Simulation summary

compound  space group  theory  remark  result
Sr3Y3MgS8  R-3m  r2SCAN+rVV10  metallic, and in good metals electrons carry most of the heat  bulk over shear modulus 1.64; longitudinal sound speed 5.76 km/s; transverse sound speed 3.34 km/s; mean sound speed 3.71 km/s; Debye temperature 379 K; minimum lattice thermal conductivity 0.82 W/(m K)
Cu2K3Cl6  Immm, No. 71  r2SCAN+U+rVV10  -  volume 24.7 Å³/atom